Simulation summary

gaseous ZrCl2(OiPr)⁻ (singlet, anion of: dichloro(isopropoxo)zirconium) was studied in ωB97X-D3(BJ), where its Zr–Cl distance (center to ligand) equals 2.413 Å, its distance between the zirconium and oxygen atoms equals 1.926 Å, its angle between two Zr–Cl bonds equals 127 °, its minimum Cl-Zr-O angle equals 116 ° and its maximum bond angle θ(Cl-Zr-O) equals 117 °.
Within ωB97X-D3(BJ), the ZrCl$_4$ + CH$_3$OH → Zr(CH$_3$O)Cl$_3$ + HCl TS (protolysis, gas phase) (singlet path) is found to have a length of the breaking Zr–Cl bond of 2.77 Å, a MBO of the breaking Zr–Cl bond of 0.41, a length of the breaking H–O bond of 1.41 Å, a MBO of the breaking H–O bond of 0.21, an incipient Zr–O bond distance of 2.00 Å and a Mayer bond order (MBO) of the Zr–O bond being formed of 0.75.
Within ωB97X-D3(BJ), gaseous ZrCl3(NH2)⁻ (doublet, anion of: amidotrichlorozirconium) is found to have a Zr–Cl distance (center to ligand) of 2.448 Å, a distance between the zirconium and nitrogen atoms of 2.065 Å, a smallest Cl–Zr–Cl valence angle of 103 °, a largest angle subtended at Zr by two Cl atoms of 126 °, a minimum Cl-Zr-N angle of 101 ° and a maximum bond angle θ(Cl-Zr-N) of 124 °.
gaseous ZrCl(OMe)3⁺ (doublet, cation of: chlorotrimethoxozirconium) was studied in ωB97X-D3(BJ), where its distance between the zirconium and chlorine atoms equals 2.332 Å, its min. Zr-O distance (centre to ligand) equals 1.868 Å, its center-to-ligand d$_{max}$(Zr–O) equals 2.214 Å, its minimum Cl-Zr-O angle equals 101 °, its maximum bond angle θ(Cl-Zr-O) equals 114 ° and its smallest O–Zr–O valence angle equals 106 °.